Relaxed structures from a DFT study of Cu on Sc's site at the coherent twin boundary on (111) in Al3Sc (Pm-3m); a mirror twin

They can include metastable forms, forms that only their symmetry keeps from distorting, and reference structures, such as a clean host or a free molecule. Many lattices were held, and may come from another functional. Learned potentials proposed many of the starting structures, and made any amorphous part.

A periodic cell with the fault and a point defect at one site (126 Al, 1 Cu and 41 Sc atoms), relaxed in r2SCAN:
168
Lattice="8.668 -5.0045 0 0 10.0089 0 0 0 32.944" pbc="T T T"
Sc 5.779 -3.336 1.239
Al 1.445 -0.834 1.246
Al 4.333 -0.834 1.246
Al 7.222 -0.833 1.241
Al 0 1.669 1.246
Al 5.778 1.669 1.246
Al 1.444 4.17 1.246
Al 4.335 4.17 1.246
Al 7.225 4.171 1.241
Sc 0 6.673 1.239
Al 2.889 6.671 1.241
Sc 2.889 1.668 1.271
Al 7.219 -2.503 3.601
Sc 0.002 0.001 3.615
Al 2.889 -0.003 3.629
Sc 5.777 0.001 3.615
Al 8.666 0.005 3.601
Al 1.442 2.504 3.629
Al 4.337 2.504 3.629
Al 7.228 2.501 3.601
Sc 2.889 5.002 3.615
Al 5.78 5.009 3.601
Al 1.441 7.503 3.601
Al 4.337 7.503 3.601
Al 7.244 -4.152 5.965
Al 5.752 -1.66 5.965
Sc 8.62 -1.641 5.955
Al 1.484 0.857 6.026
Al 4.295 0.857 6.026
Al 7.203 0.853 5.965
Al 2.889 3.291 6.026
Sc 5.826 3.364 5.955
Al 1.439 5.811 5.965
Al 4.34 5.811 5.965
Al 0.026 8.349 5.965
Sc 2.889 8.286 5.955
Sc 5.779 -3.336 8.291
Al 7.094 -0.76 8.291
Al 1.444 -0.746 8.291
Al 4.335 -0.746 8.291
Al 0.075 1.623 8.291
Al 5.703 1.623 8.291
Cu 2.889 1.668 8.291
Al 1.521 4.128 8.291
Al 4.258 4.128 8.291
Al 7.352 4.245 8.291
Al 2.889 6.524 8.291
Sc 0 6.673 8.291
Al 7.244 -4.152 10.617
Al 5.752 -1.66 10.617
Sc 8.62 -1.641 10.627
Al 1.484 0.857 10.556
Al 4.295 0.857 10.556
Al 7.203 0.853 10.617
Al 2.889 3.291 10.556
Sc 5.826 3.364 10.627
Al 1.439 5.811 10.617
Al 4.34 5.811 10.617
Al 0.026 8.349 10.617
Sc 2.889 8.286 10.627
Al 7.219 -2.503 12.981
Sc 0.002 0.001 12.967
Al 2.889 -0.003 12.953
Sc 5.777 0.001 12.967
Al 8.666 0.005 12.981
Al 1.442 2.504 12.953
Al 4.337 2.504 12.953
Al 7.228 2.501 12.981
Sc 2.889 5.002 12.967
Al 5.78 5.009 12.981
Al 1.441 7.503 12.981
Al 4.337 7.503 12.981
Sc 5.779 -3.336 15.343
Al 1.445 -0.834 15.336
Al 4.333 -0.834 15.336
Al 7.222 -0.833 15.341
Al 0 1.669 15.336
Sc 2.889 1.668 15.311
Al 5.778 1.669 15.336
Al 1.444 4.17 15.336
Al 4.335 4.17 15.336
Al 7.225 4.171 15.341
Sc 0 6.673 15.343
Al 2.889 6.671 15.341
Al 7.225 -4.171 17.7
Al 5.778 -1.666 17.7
Sc 8.667 -1.667 17.7
Al 1.445 0.834 17.694
Al 4.334 0.834 17.694
Al 7.221 0.834 17.7
Al 2.889 3.336 17.694
Sc 5.78 3.337 17.7
Al 1.446 5.837 17.7
Al 4.333 5.837 17.7
Al 0.001 8.343 17.7
Sc 2.889 8.339 17.7
Al 4.333 -2.501 20.062
Al 7.225 -2.502 20.062
Sc 0.001 0.001 20.069
Al 2.889 -0.002 20.06
Sc 5.778 0.001 20.069
Al 1.443 2.503 20.06
Al 4.335 2.503 20.06
Al 7.222 2.503 20.062
Al 0 5.003 20.062
Sc 2.889 5.003 20.069
Al 5.779 5.003 20.062
Al 1.446 7.508 20.062
Sc 5.779 -3.336 22.433
Al 1.447 -0.835 22.416
Al 4.332 -0.835 22.416
Al 7.224 -0.834 22.416
Al 0.001 1.67 22.416
Sc 2.889 1.668 22.429
Al 5.778 1.67 22.416
Al 1.443 4.169 22.416
Al 4.336 4.169 22.416
Al 7.223 4.17 22.416
Sc 0 6.673 22.433
Al 2.889 6.673 22.416
Al 7.299 -4.213 24.763
Sc 8.666 -1.667 24.763
Al 5.778 -1.582 24.763
Al 1.373 0.793 24.763
Al 4.405 0.793 24.763
Al 7.148 0.792 24.763
Sc 5.78 3.337 24.763
Al 2.889 3.419 24.763
Al 1.519 5.795 24.763
Al 4.259 5.795 24.763
Sc 2.889 8.339 24.763
Al 0.001 8.427 24.763
Sc 5.779 -3.336 27.092
Al 1.447 -0.835 27.11
Al 4.332 -0.835 27.11
Al 7.224 -0.834 27.11
Al 0.001 1.67 27.11
Sc 2.889 1.668 27.097
Al 5.778 1.67 27.11
Al 1.443 4.169 27.11
Al 4.336 4.169 27.11
Al 7.223 4.17 27.11
Sc 0 6.673 27.092
Al 2.889 6.673 27.11
Al 4.333 -2.501 29.464
Al 7.225 -2.502 29.464
Sc 0.001 0.001 29.457
Al 2.889 -0.002 29.466
Sc 5.778 0.001 29.457
Al 1.443 2.503 29.466
Al 4.335 2.503 29.466
Al 7.222 2.503 29.464
Al 0 5.003 29.464
Sc 2.889 5.003 29.457
Al 5.779 5.003 29.464
Al 1.446 7.508 29.464
Al 7.225 -4.171 31.826
Al 5.778 -1.666 31.826
Sc 8.667 -1.667 31.826
Al 1.445 0.834 31.832
Al 4.334 0.834 31.832
Al 7.221 0.834 31.826
Al 2.889 3.336 31.832
Sc 5.78 3.337 31.826
Al 1.446 5.837 31.826
Al 4.333 5.837 31.826
Al 0.001 8.343 31.826
Sc 2.889 8.339 31.826

A periodic cell with the fault and a point defect at one site (126 Al, 1 Cu and 41 Sc atoms), relaxed in r2SCAN:
168
Lattice="8.668 -5.0045 0 0 10.0089 0 0 0 32.944" pbc="T T T"
Sc 5.779 -3.334 1.236
Al 1.446 -0.835 1.241
Al 4.333 -0.835 1.241
Al 7.225 -0.835 1.241
Al 0 1.669 1.241
Sc 2.887 1.667 1.236
Al 1.444 4.17 1.241
Sc 0.002 6.671 1.236
Al 2.89 6.674 1.241
Al 5.779 1.664 1.255
Al 4.33 4.172 1.255
Al 7.227 4.172 1.255
Al 7.224 -2.517 3.607
Sc 0.027 0.016 3.6
Al 2.903 0.007 3.607
Sc 5.779 -0.031 3.6
Al 8.654 0.007 3.607
Al 1.457 2.511 3.607
Al 4.348 2.51 3.619
Al 7.21 2.51 3.619
Sc 2.862 5.02 3.6
Al 5.779 4.989 3.619
Al 1.432 7.515 3.607
Al 4.333 7.491 3.607
Cu 5.779 3.336 5.669
Sc 2.889 -1.668 5.978
Al 5.779 -1.659 5.954
Al 1.437 0.829 5.954
Al 4.366 0.907 5.951
Al 7.192 0.907 5.951
Sc 0 3.336 5.978
Al 2.968 3.327 5.951
Al 8.589 3.327 5.951
Al 1.453 5.834 5.954
Al 4.381 5.775 5.951
Al 7.176 5.775 5.951
Al 5.779 1.691 8.225
Al 4.354 4.159 8.225
Al 7.204 4.159 8.225
Al 8.631 -3.443 8.278
Sc 5.779 -3.279 8.308
Al 4.408 -0.749 8.278
Al 7.149 -0.749 8.278
Sc 2.84 1.64 8.308
Al 1.556 4.192 8.278
Sc 0.049 6.644 8.308
Al 2.926 6.566 8.278
Al 1.333 9.196 8.278
Sc 2.889 -1.668 10.591
Al 5.779 -1.65 10.641
Al 1.429 0.825 10.641
Al 4.333 0.84 10.633
Al 7.224 0.84 10.633
Sc 0 3.336 10.591
Al 2.895 3.333 10.633
Sc 5.779 3.336 10.607
Al 8.663 3.333 10.633
Al 1.46 5.829 10.641
Al 4.34 5.836 10.633
Al 7.218 5.836 10.633
Al 4.336 -2.503 12.98
Al 7.221 -2.503 12.98
Al 2.888 0.002 12.98
Sc 5.779 0.004 12.982
Al 1.446 2.5 12.98
Al 4.332 2.501 12.99
Al 7.225 2.501 12.99
Al 0.001 5.007 12.98
Sc 2.893 5.002 12.982
Al 5.779 5.006 12.99
Sc 8.664 5.002 12.982
Al 1.443 7.505 12.98
Al 1.443 -0.834 15.345
Al 4.335 -0.833 15.345
Al 7.222 -0.833 15.345
Al -0.001 1.667 15.345
Al 5.779 1.669 15.347
Al 1.446 4.171 15.345
Al 4.334 4.17 15.347
Al 7.223 4.17 15.347
Al 2.89 6.671 15.345
Sc 5.779 -3.336 15.352
Sc 2.889 1.668 15.352
Sc 0.001 6.672 15.352
Al 7.224 -4.171 17.709
Sc 2.889 -1.668 17.703
Al 5.779 -1.668 17.709
Al 1.445 0.834 17.709
Al 4.335 0.834 17.709
Al 7.222 0.834 17.709
Sc 0 3.336 17.703
Al 2.89 3.337 17.709
Sc 5.779 3.336 17.706
Al 1.445 5.839 17.709
Al 4.333 5.838 17.709
Al 0 8.342 17.709
Al 4.333 -2.501 20.068
Al 7.225 -2.501 20.068
Sc 0.001 0.001 20.077
Al 2.889 -0.001 20.068
Sc 5.779 -0.001 20.077
Al 1.443 2.503 20.068
Al 4.335 2.503 20.07
Al 7.222 2.503 20.07
Al 0 5.003 20.068
Sc 2.888 5.005 20.077
Al 5.779 5.003 20.07
Al 1.446 7.507 20.068
Sc 5.779 -3.336 22.438
Al 1.446 -0.835 22.421
Al 4.332 -0.835 22.421
Al 7.225 -0.835 22.421
Al 0 1.67 22.421
Sc 2.889 1.668 22.438
Al 5.779 1.67 22.421
Al 1.443 4.169 22.421
Al 4.335 4.17 22.421
Al 7.222 4.17 22.421
Sc 0 6.673 22.438
Al 2.889 6.675 22.421
Al 7.297 -4.214 24.766
Sc 2.889 -1.668 24.766
Al 5.779 -1.583 24.766
Al 1.371 0.791 24.766
Al 4.408 0.792 24.766
Al 7.149 0.792 24.766
Sc 0 3.336 24.766
Sc 5.779 3.336 24.768
Al 2.89 3.422 24.766
Al 1.519 5.796 24.766
Al 4.26 5.795 24.766
Al -0.001 8.426 24.766
Sc 5.779 -3.337 27.094
Al 1.446 -0.835 27.111
Al 4.332 -0.835 27.111
Al 7.225 -0.835 27.111
Al 0 1.67 27.111
Sc 2.89 1.668 27.094
Al 5.779 1.671 27.112
Al 1.443 4.169 27.111
Al 4.336 4.169 27.112
Al 7.221 4.169 27.112
Sc 0 6.673 27.094
Al 2.889 6.674 27.111
Al 4.333 -2.502 29.463
Al 7.224 -2.502 29.463
Sc 0 0 29.455
Al 2.89 -0.001 29.463
Sc 5.779 0 29.455
Al 1.444 2.503 29.463
Al 4.335 2.503 29.466
Al 7.222 2.503 29.466
Al 0 5.003 29.463
Sc 2.89 5.004 29.455
Al 5.779 5.003 29.466
Al 1.445 7.507 29.463
Al 7.224 -4.17 31.823
Sc 2.889 -1.668 31.825
Al 5.779 -1.667 31.822
Al 1.444 0.834 31.822
Al 4.334 0.834 31.823
Al 7.223 0.834 31.823
Sc 0 3.336 31.825
Al 2.889 3.336 31.823
Sc 5.779 3.336 31.846
Al 1.446 5.838 31.822
Al 4.334 5.839 31.823
Al 0.001 8.341 31.823

A periodic cell with the fault and a point defect at one site (126 Al, 1 Cu and 41 Sc atoms), relaxed in r2SCAN:
168
Lattice="8.668 -5.0045 0 0 10.0089 0 0 0 32.944" pbc="T T T"
Sc 5.745 -3.317 1.225
Al 7.22 -0.851 1.242
Al 4.321 -0.822 1.242
Sc 2.923 1.688 1.225
Al 5.795 1.673 1.242
Al 1.448 4.153 1.242
Al 4.347 4.182 1.242
Sc 0 6.633 1.225
Al 2.873 6.678 1.242
Al 1.409 -0.814 1.294
Al 0 1.627 1.294
Al 7.259 4.191 1.294
Al 7.259 -2.561 3.593
Al 4.335 -2.503 3.591
Cu 0 0 3.567
Al 2.821 -0.002 3.593
Sc 5.779 0 3.599
Al 1.409 2.444 3.593
Al 4.333 2.502 3.591
Al 7.256 2.562 3.593
Al 0 5.005 3.591
Sc 2.889 5.004 3.599
Al 5.847 5.003 3.593
Al 1.412 7.567 3.593
Al 7.264 -4.194 5.884
Al 5.797 -1.676 5.935
Al 1.404 0.81 5.884
Al 4.318 0.823 5.935
Al 7.221 0.854 5.935
Al 2.871 3.328 5.935
Al 4.35 5.827 5.935
Al 1.447 5.858 5.935
Al 0 8.388 5.884
Sc 2.919 -1.685 5.971
Sc 5.749 3.319 5.971
Sc 0 3.371 5.971
Sc 5.779 -3.337 8.283
Al 1.364 -0.788 8.276
Al 4.406 -0.79 8.286
Al 7.149 -0.793 8.286
Al 0 1.575 8.276
Al 5.78 1.584 8.286
Sc 2.889 1.668 8.283
Al 1.519 4.211 8.286
Al 4.262 4.214 8.286
Al 7.304 4.217 8.276
Al 2.888 6.588 8.286
Sc 0 6.673 8.283
Al 7.219 -4.168 10.632
Sc 2.887 -1.667 10.618
Al 5.779 -1.671 10.631
Al 1.449 0.837 10.632
Al 4.331 0.835 10.631
Al 7.226 0.836 10.631
Sc 0 3.333 10.618
Al 2.889 3.333 10.631
Sc 5.781 3.338 10.618
Al 1.442 5.84 10.631
Al 4.337 5.84 10.631
Al 0 8.335 10.632
Al 4.334 -2.502 12.987
Al 7.221 -2.503 12.986
Sc 0 0 12.983
Al 2.89 0.002 12.986
Sc 5.779 0 12.976
Al 1.447 2.502 12.986
Al 4.334 2.502 12.987
Al 7.225 2.501 12.986
Al 0 5.004 12.987
Sc 2.889 5.004 12.976
Al 5.778 5.006 12.986
Al 1.443 7.505 12.986
Sc 5.778 -3.336 15.348
Al 1.444 -0.833 15.347
Al 4.336 -0.833 15.346
Al 7.222 -0.833 15.346
Al 0 1.667 15.347
Sc 2.89 1.668 15.348
Al 5.779 1.666 15.346
Al 1.446 4.171 15.346
Al 4.332 4.171 15.346
Al 7.224 4.171 15.347
Sc 0 6.672 15.348
Al 2.889 6.671 15.346
Al 7.224 -4.171 17.708
Sc 2.89 -1.668 17.705
Al 5.779 -1.667 17.707
Al 1.444 0.834 17.708
Al 4.335 0.833 17.707
Al 7.222 0.834 17.707
Sc 0 3.337 17.705
Al 2.889 3.338 17.707
Sc 5.778 3.336 17.705
Al 1.446 5.838 17.707
Al 4.333 5.838 17.707
Al 0 8.342 17.708
Al 4.333 -2.502 20.068
Al 7.225 -2.502 20.068
Sc 0 0 20.077
Al 2.889 -0.002 20.068
Sc 5.779 0 20.075
Al 1.443 2.503 20.068
Al 4.335 2.503 20.068
Al 7.222 2.503 20.068
Al 0 5.003 20.068
Sc 2.889 5.004 20.075
Al 5.779 5.003 20.068
Al 1.446 7.508 20.068
Sc 5.779 -3.336 22.437
Al 1.447 -0.836 22.42
Al 4.333 -0.835 22.42
Al 7.225 -0.835 22.42
Al 0 1.671 22.42
Sc 2.889 1.668 22.437
Al 5.779 1.67 22.42
Al 1.443 4.17 22.42
Al 4.335 4.169 22.42
Al 7.221 4.169 22.42
Sc 0 6.673 22.437
Al 2.889 6.674 22.42
Al 7.298 -4.213 24.766
Sc 2.889 -1.668 24.765
Al 5.779 -1.582 24.765
Al 1.37 0.791 24.766
Al 4.408 0.791 24.765
Al 7.149 0.791 24.765
Sc 0 3.335 24.765
Sc 5.779 3.337 24.765
Al 2.889 3.422 24.765
Al 1.519 5.796 24.765
Al 4.26 5.796 24.765
Al 0 8.427 24.766
Sc 5.778 -3.336 27.09
Al 1.445 -0.834 27.115
Al 4.332 -0.835 27.109
Al 7.225 -0.835 27.109
Al 0 1.669 27.115
Sc 2.89 1.668 27.09
Al 5.779 1.67 27.109
Al 1.443 4.169 27.109
Al 4.336 4.17 27.109
Al 7.223 4.17 27.115
Sc 0 6.672 27.09
Al 2.889 6.674 27.109
Al 4.332 -2.501 29.459
Al 7.223 -2.501 29.463
Sc 0 0 29.478
Al 2.891 -0.001 29.463
Sc 5.779 0 29.453
Al 1.445 2.504 29.463
Al 4.336 2.503 29.459
Al 7.222 2.501 29.463
Al 0 5.003 29.459
Sc 2.889 5.004 29.453
Al 5.777 5.004 29.463
Al 1.446 7.506 29.463
Al 7.22 -4.168 31.839
Sc 2.888 -1.667 31.826
Al 5.778 -1.665 31.821
Al 1.448 0.836 31.839
Al 4.337 0.833 31.821
Al 7.221 0.832 31.821
Sc 0 3.335 31.826
Al 2.89 3.339 31.821
Sc 5.78 3.337 31.826
Al 1.447 5.837 31.821
Al 4.331 5.837 31.821
Al 0 8.337 31.839

A periodic cell with the fault and a point defect at one site (126 Al, 1 Cu and 41 Sc atoms), relaxed in r2SCAN:
168
Lattice="8.668 -5.0045 0 0 10.0089 0 0 0 32.944" pbc="T T T"
Sc 5.779 -3.336 1.232
Al 1.479 -0.774 1.237
Al 4.3 -0.774 1.237
Al 7.221 -0.833 1.237
Al 0.069 1.668 1.237
Al 5.709 1.668 1.237
Al 1.48 4.111 1.237
Al 4.299 4.111 1.237
Al 7.225 4.172 1.237
Sc 0 6.673 1.232
Al 2.889 6.67 1.237
Cu 2.889 1.668 1.259
Al 2.889 0.039 3.534
Al 1.479 2.483 3.534
Al 4.3 2.483 3.534
Al 4.341 -2.486 3.587
Al 7.234 -2.517 3.587
Sc 5.816 -0.021 3.609
Al 7.213 2.488 3.587
Al 0.018 5.003 3.587
Sc 2.889 5.047 3.609
Al 5.761 5.003 3.587
Sc 8.631 4.983 3.609
Al 1.437 7.523 3.587
Al 7.22 -4.168 5.942
Al 5.778 -1.673 5.942
Al 1.442 0.832 5.921
Al 4.337 0.832 5.921
Al 7.227 0.837 5.942
Al 2.889 3.34 5.921
Al 1.441 5.84 5.942
Al 4.338 5.84 5.942
Al 0 8.336 5.942
Sc 8.667 -1.667 5.958
Sc 5.78 3.337 5.958
Sc 2.889 8.339 5.958
Sc 5.779 -3.336 8.286
Al 1.371 -0.792 8.284
Al 4.408 -0.792 8.284
Al 7.15 -0.792 8.287
Al 0 1.583 8.284
Al 5.779 1.583 8.284
Sc 2.889 1.668 8.258
Al 1.518 4.213 8.284
Al 4.261 4.213 8.284
Al 7.296 4.212 8.287
Al 2.889 6.588 8.287
Sc 0 6.673 8.286
Al 7.224 -4.17 10.627
Al 5.778 -1.667 10.627
Sc 8.667 -1.668 10.614
Al 1.446 0.835 10.624
Al 4.332 0.835 10.624
Al 7.222 0.834 10.627
Al 2.889 3.334 10.624
Sc 5.78 3.337 10.614
Al 1.445 5.837 10.627
Al 4.334 5.837 10.627
Al 0.001 8.342 10.627
Sc 2.889 8.34 10.614
Al 4.335 -2.502 12.983
Al 7.223 -2.503 12.983
Sc 0.001 0 12.974
Al 2.889 0.001 12.98
Sc 5.778 0 12.974
Al 1.446 2.502 12.98
Al 4.333 2.502 12.98
Al 7.224 2.501 12.983
Al 0 5.005 12.983
Sc 2.889 5.004 12.974
Al 5.778 5.005 12.983
Al 1.444 7.506 12.983
Sc 5.779 -3.336 15.348
Al 1.444 -0.834 15.344
Al 4.335 -0.834 15.344
Al 7.222 -0.833 15.344
Al 0 1.667 15.344
Sc 2.889 1.668 15.344
Al 5.779 1.667 15.344
Al 1.445 4.171 15.344
Al 4.333 4.171 15.344
Al 7.225 4.171 15.344
Sc 0 6.673 15.348
Al 2.889 6.671 15.344
Al 7.225 -4.171 17.706
Sc 2.889 -1.669 17.704
Al 5.779 -1.666 17.706
Al 1.444 0.834 17.706
Al 4.335 0.834 17.706
Al 7.222 0.833 17.706
Sc -0.001 3.337 17.704
Al 2.889 3.337 17.706
Sc 5.779 3.337 17.704
Al 1.446 5.838 17.706
Al 4.333 5.838 17.706
Al 0 8.342 17.706
Al 4.333 -2.501 20.07
Al 7.225 -2.501 20.07
Sc 0 0 20.075
Al 2.889 -0.003 20.067
Sc 5.778 0 20.075
Al 1.442 2.503 20.067
Al 4.336 2.503 20.067
Al 7.222 2.503 20.07
Al 0 5.003 20.07
Sc 2.889 5.004 20.075
Al 5.779 5.003 20.07
Al 1.446 7.508 20.07
Sc 5.779 -3.336 22.444
Al 1.447 -0.835 22.42
Al 4.332 -0.835 22.42
Al 7.224 -0.834 22.42
Al 0 1.67 22.42
Sc 2.889 1.668 22.435
Al 5.778 1.67 22.42
Al 1.443 4.169 22.42
Al 4.336 4.169 22.42
Al 7.223 4.17 22.42
Sc 0 6.673 22.444
Al 2.889 6.673 22.42
Al 7.302 -4.213 24.768
Sc 8.665 -1.667 24.764
Al 5.776 -1.579 24.768
Al 1.379 0.796 24.772
Al 4.4 0.796 24.772
Al 7.145 0.792 24.768
Sc 5.781 3.338 24.764
Al 2.889 3.412 24.772
Al 1.521 5.791 24.768
Al 4.258 5.791 24.768
Sc 2.889 8.338 24.764
Al 0.003 8.43 24.768
Sc 5.779 -3.336 27.091
Al 1.448 -0.834 27.114
Al 4.331 -0.834 27.114
Al 7.224 -0.834 27.109
Al 0.001 1.671 27.114
Sc 2.889 1.668 27.135
Al 5.777 1.671 27.114
Al 1.443 4.168 27.114
Al 4.336 4.168 27.114
Al 7.223 4.17 27.109
Sc 0 6.673 27.091
Al 2.889 6.673 27.109
Al 4.334 -2.502 29.463
Al 7.224 -2.503 29.463
Sc 0 0 29.459
Al 2.889 -0.007 29.488
Sc 5.778 0 29.459
Al 1.439 2.506 29.488
Al 4.34 2.506 29.488
Al 7.223 2.502 29.463
Al 0.001 5.004 29.463
Sc 2.889 5.004 29.459
Al 5.778 5.004 29.463
Al 1.444 7.507 29.463
Al 7.238 -4.158 31.829
Al 5.761 -1.661 31.829
Sc 8.631 -1.647 31.817
Al 7.209 0.846 31.829
Sc 5.816 3.358 31.817
Al 1.442 5.82 31.829
Al 4.337 5.82 31.829
Al 0.018 8.347 31.829
Sc 2.889 8.298 31.817
Al 1.481 0.855 31.888
Al 4.298 0.855 31.888
Al 2.889 3.294 31.888

A periodic cell with the fault and a point defect at one site (126 Al, 1 Cu and 41 Sc atoms), relaxed in r2SCAN:
168
Lattice="8.668 -5.0045 0 0 10.0089 0 0 0 32.944" pbc="T T T"
Sc 5.779 -3.337 1.24
Al 1.445 -0.834 1.248
Al 4.332 -0.835 1.247
Al 7.222 -0.834 1.243
Al 0 1.668 1.248
Al 5.778 1.669 1.247
Al 1.445 4.17 1.248
Al 4.334 4.169 1.248
Al 7.225 4.171 1.242
Sc 0 6.672 1.24
Al 2.889 6.669 1.242
Sc 2.889 1.668 1.271
Al 7.219 -2.502 3.606
Sc 0.002 0.002 3.619
Al 2.892 -0.001 3.63
Sc 5.777 0.001 3.612
Al 8.665 0.003 3.606
Al 1.444 2.502 3.633
Al 4.336 2.499 3.63
Al 7.227 2.5 3.602
Sc 2.888 5 3.619
Al 5.778 5.006 3.601
Al 1.442 7.505 3.601
Al 4.337 7.503 3.602
Al 7.227 -4.157 5.958
Al 5.754 -1.662 5.96
Sc 8.633 -1.649 5.968
Al 1.484 0.848 6.025
Al 4.295 0.856 6.043
Al 7.205 0.851 5.96
Al 2.896 3.294 6.025
Sc 5.818 3.355 5.957
Al 1.435 5.827 5.958
Al 4.332 5.811 5.968
Sc 2.892 8.297 5.957
Al 0.022 8.355 5.968
Al 8.62 -3.41 8.291
Al 7.103 -0.765 8.291
Al 1.451 -0.729 8.291
Al 4.339 -0.741 8.291
Al 5.699 1.616 8.291
Sc 8.661 1.68 8.291
Cu 2.384 1.959 8.291
Al 4.246 4.112 8.291
Al 1.484 4.248 8.291
Al 7.329 4.228 8.291
Al 2.891 6.551 8.291
Sc 5.764 6.671 8.291
Al 4.295 0.856 10.539
Al 7.227 -4.157 10.624
Al 5.754 -1.662 10.622
Sc 8.633 -1.649 10.614
Al 1.484 0.848 10.557
Al 7.205 0.851 10.622
Al 2.896 3.294 10.557
Sc 5.818 3.355 10.625
Al 1.435 5.827 10.624
Al 4.332 5.811 10.614
Sc 2.892 8.297 10.625
Al 0.022 8.355 10.614
Al 1.444 2.502 12.949
Al 7.219 -2.502 12.976
Sc 0.002 0.002 12.963
Al 2.892 -0.001 12.952
Sc 5.777 0.001 12.969
Al 8.665 0.003 12.976
Al 4.336 2.499 12.952
Al 7.227 2.5 12.98
Sc 2.888 5 12.963
Al 5.778 5.006 12.981
Al 1.442 7.505 12.981
Al 4.337 7.503 12.98
Sc 5.779 -3.337 15.342
Al 1.445 -0.834 15.334
Al 4.332 -0.835 15.334
Al 7.222 -0.834 15.338
Al 0 1.668 15.333
Sc 2.889 1.668 15.311
Al 5.778 1.669 15.334
Al 1.445 4.17 15.333
Al 4.334 4.169 15.334
Al 7.225 4.171 15.339
Sc 0 6.672 15.342
Al 2.889 6.669 15.339
Al 7.225 -4.171 17.699
Al 5.778 -1.667 17.699
Sc 8.666 -1.668 17.697
Al 1.444 0.833 17.693
Al 4.333 0.834 17.694
Al 7.221 0.833 17.699
Al 2.889 3.336 17.693
Sc 5.78 3.336 17.698
Al 1.446 5.836 17.699
Al 4.332 5.836 17.699
Al 0 8.343 17.699
Sc 2.889 8.339 17.698
Al 4.332 -2.502 20.061
Al 7.225 -2.502 20.061
Sc 0.001 0 20.068
Al 2.889 -0.002 20.059
Sc 5.777 0 20.068
Al 1.443 2.503 20.059
Al 4.335 2.502 20.059
Al 7.221 2.502 20.061
Al 0 5.002 20.061
Sc 2.889 5.003 20.068
Al 5.778 5.002 20.061
Al 1.446 7.507 20.061
Sc 5.778 -3.337 22.434
Al 1.446 -0.835 22.415
Al 4.331 -0.835 22.415
Al 7.223 -0.835 22.416
Al 0 1.67 22.415
Sc 2.889 1.668 22.428
Al 5.778 1.67 22.415
Al 1.443 4.168 22.415
Al 4.335 4.168 22.415
Al 7.222 4.17 22.415
Sc 0 6.672 22.434
Al 2.889 6.673 22.415
Al 7.299 -4.213 24.763
Sc 8.666 -1.668 24.763
Al 5.777 -1.582 24.763
Al 1.373 0.793 24.763
Al 4.405 0.792 24.763
Al 7.147 0.791 24.763
Sc 5.78 3.337 24.763
Al 2.889 3.418 24.763
Al 1.519 5.794 24.763
Al 4.259 5.794 24.763
Sc 2.889 8.338 24.763
Al 0.001 8.427 24.763
Sc 5.778 -3.337 27.092
Al 1.446 -0.835 27.11
Al 4.331 -0.835 27.111
Al 7.223 -0.835 27.11
Al 0 1.67 27.111
Sc 2.889 1.668 27.098
Al 5.778 1.67 27.111
Al 1.443 4.168 27.111
Al 4.335 4.168 27.11
Al 7.222 4.17 27.11
Sc 0 6.672 27.092
Al 2.889 6.673 27.11
Al 4.332 -2.502 29.465
Al 7.225 -2.502 29.465
Sc 0.001 0 29.458
Al 2.889 -0.002 29.467
Sc 5.777 0 29.458
Al 1.443 2.503 29.467
Al 4.335 2.502 29.467
Al 7.221 2.502 29.465
Al 0 5.002 29.465
Sc 2.889 5.003 29.458
Al 5.778 5.002 29.464
Al 1.446 7.507 29.464
Al 7.225 -4.171 31.827
Al 5.778 -1.667 31.827
Sc 8.666 -1.668 31.829
Al 1.444 0.833 31.833
Al 4.333 0.834 31.832
Al 7.221 0.833 31.827
Al 2.889 3.336 31.833
Sc 5.78 3.336 31.828
Al 1.446 5.836 31.827
Al 4.332 5.836 31.827
Al 0 8.343 31.827
Sc 2.889 8.339 31.828
